Calculated properties

Crystal  System  Theory  Remark  Transition-state energy (relative to the separated reactants) [eV]  Activation barrier (from the adsorbed state) [eV]
amorphous HfO<sub>2</sub> with 6.7 OH/nm²  reaction O-[C6H12BO2]* + Hf(NMe2)4 → O-Hf(NMe2)3* + [C6H12BO2]NMe2 (Hf(NMe2)4 = tetrakis(dimethylamido)hafnium) at a full inhibitor layer of pinacolborane (bound by HBpin + H* → BC6H12O2* + H2; 3.3 per nm²), A = 1.19 nm² per cell  HSE06-D3(BJ)//r2SCAN+rVV10  not checked against measurements; from a constrained structure, not a true saddle; one patch of a glass that a learned potential made  6.29  6.98
TiN(100) (clean surface)  reaction [C8H18O3P]* + Mo(CO)6 → [C8H18O3P]Mo(CO)5* + CO at a full inhibitor layer of octylphosphonic acid (bound by OctPO3H2 → PC8H18O3* + ½ H2; 5.0 per nm²), A = 1.78 nm² per cell  r2SCAN+rVV10  not checked against measurements; from a constrained structure, not a true saddle  3.27  3.82